Calculated properties

| formula | theory | remark | barrier height from the adsorbed reactant to the transition state [eV] |
|---|---|---|---|
| SiBrCH3* decomposition to CH3* and SiBr* over the Si-terminated (210) facet of TiSi (lattice parameters ordered b < c < a) | optB88-vdW//rev-vdW-DF2 | the same calculation in rev-vdW-DF2 missed its lab check | 1.20 |